Computed values

monoclinic RbCoSe₂ [C2/c, monoclinic]; hybrid DFT (HSE06); largest spin moment on one atom 2.329 μB